Simulation summary

IrCo2AlGa2 in I4mm; r²SCAN; electronic DOS in a window of about ±0.4 eV centered on the Fermi energy 0.327 states/eV per atom; spin polarization P close to the Fermi level 29.01 %; highest Γ-point phonon frequency of the simulation cell 364.7 cm^-1; maximum site-projected spin moment 0.592 μB; enthalpy of mixing ΔH_mix from the P4/mmm end members IrCo2Al3 and IrCo2Ga3 6.581 meV/atom
YNiZn4 in R3m; WC; calculated electronic band gap 0.0 eV
orthorhombic Hg3S2Se in Imm2; PET-MAD-S 1.6 (machine-learned potential) (remark: without LO-TO splitting); highest phonon wavenumber at q = 0 (without LO–TO splitting) 266 cm^-1
orthorhombic Ca2MgAsSb in Cmc21; LDA; directionally averaged hole effective mass (harmonic mean) 0.895 m_e